DFT results

We ran PET-OMat-S+D3(BJ) (machine-learned potential) on 1T-HfSe2 and found that its volume is 24.3 Å³ per atom.

We ran LAK on LiAgSn2 in P-3m1 and found that its calculated band gap is 0.00 eV.